compound  system  functional  remark  result
a-Ga$_{2}$O$_{3}$  Ga atom (neighbours O at 1.91, 1.92, 1.94, 2.04 and 2.10 Å; nearest metal Ga at 2.98 Å; 4.47 Å from the defect) at an O vacancy (charge +1; the missing O was bonded to 3 Ga; nearest metals Ga at 1.7 Å, Ga at 2.0 Å, Ga at 2.8 Å, Ga at 3.1 Å and Ga at 3.4 Å)  DFT (r2SCAN)  a learned potential made the glass; it may ionize in a larger cell; this form is never the stable one in HSE06  net s spin on the atom (in its PAW sphere) 0.025 electrons; net p spin on the atom (in its PAW sphere) 0.014 electrons; net d spin on the atom (in its PAW sphere) 0.001 electrons
amorphous InGaZnO4 of low density (4.75 g/cm³)  H atom (neighbours In at 1.85 Å (which has 4 O); nearest O at 2.55 and 2.62 Å) with the most spin in its sphere at interstitial H (charge 0; as H on metal; nearest metals In at 1.8 Å, Ga at 3.0 Å, Ga at 3.6 Å, Zn at 3.6 Å and Zn at 4.3 Å)  DFT (r2SCAN)  a learned potential made the glass; the structure isn't a minimum in HSE06; this form is never the stable one in HSE06  net s spin on the atom (in its PAW sphere) 0.226 electrons
In-Ga-Zn oxide (amorphous, 1:3:6 metal atomic ratio)  O atom (neighbours Ga at 1.83 Å (which has 4 O), Zn at 1.93 Å (3 O), In at 2.07 Å (5 O); 3.49 Å from the defect) at an O vacancy holding one H (charge 0; as H on metal; the missing O was bonded to 1 In, 1 Ga and 2 Zn; nearest metals Zn at 1.7 Å, Zn at 1.9 Å, Ga at 2.2 Å, In at 2.3 Å and Zn at 2.8 Å)  LAK on r2SCAN geometries  a learned potential made the glass; it may ionize in a larger cell; this form is never the stable one in HSE06  net s spin on the atom (in its PAW sphere) 0.003 electrons; net p spin on the atom (in its PAW sphere) 0.032 electrons
amorphous In-Zn-O with In:Zn = 1:3  O atom (neighbours Zn at 1.90 Å (which has 4 O), Zn at 1.92 Å (3 O), Zn at 2.13 Å (5 O), Zn at 2.16 Å (5 O); 3.42 Å from the defect) at an O vacancy (charge +1; the missing O was bonded to 1 In and 3 Zn; nearest metals Zn at 1.8 Å, Zn at 2.0 Å, Zn at 2.4 Å, In at 2.6 Å and Zn at 3.1 Å)  LAK on r2SCAN geometries  a learned potential made the glass; it may ionize in a larger cell; this form is never the stable one in HSE06  net s spin on the atom (in its PAW sphere) 0.002 electrons; net p spin on the atom (in its PAW sphere) 0.037 electrons
amorphous In-Zn-O with In:Zn = 1:5  O atom (neighbours Zn at 1.96 Å (which has 4 O), Zn at 2.04 Å (4 O), Zn at 2.06 Å (4 O), In at 2.11 Å (4 O); 3.11 Å from the defect) at an O vacancy (charge +1; the missing O was bonded to 2 In and 2 Zn; nearest metals Zn at 2.0 Å, In at 2.3 Å, Zn at 2.5 Å, In at 2.9 Å and Zn at 3.3 Å)  DFT (r2SCAN)  a learned potential made the glass; it may ionize in a larger cell; this form is never the stable one in HSE06  net s spin on the atom (in its PAW sphere) 0.007 electrons; net p spin on the atom (in its PAW sphere) 0.044 electrons